First-principles data

formula, space group, case, theory, remark, result, measured
Mg3Zn2O5, No. 166, "P_O defect (site 3 of 3), 1 in 20", DFT (PBE), doubtful: it includes the strain energy of another functional's geometry, substitution energy 6.7 eV, -
LiAg2, P-3m1, "neutral Li-on-Ag antisite, 27-atom cell", DFT (PBE), doubtful, density of states within about 0.4 eV of the Fermi level 0.308 states/eV per atom, -
V2TaNbO8, Pmm2, -, DFT (r2SCAN), -, magnetic moment 0.3 μB per atom, -
Cu2Al3, No. 12, "(010) slab, 4.4 Å film", PBE+D3(BJ), doubtful: it includes the strain energy of another functional's geometry, surface energy 1.7 J/m², -
Cu2SSe, No. 156, -, DFT (PBEsol), -, formation energy -0.2 eV per atom, -
Y4BiSb3, No. 221, -, AM05, doubtful: it includes the strain energy of another functional's geometry, formation energy -1.1 eV per atom, -
ThTc2Si2, No. 139, "Sn_Si defect, under +1.6% of biaxial strain in the (001) plane (on the ordered crystal's own axes), 1 in 10", AM05, doubtful: it includes the strain energy of another functional's geometry, substitution energy 1.7 eV, -
cinnabar-type cadmium(II) telluride, -, "(10-10) slab, 5.2 Å film", PBE+D3, -, electron affinity 3.8 eV, CdTe (F-43m): electron affinity = 4.4 eV (approximate value)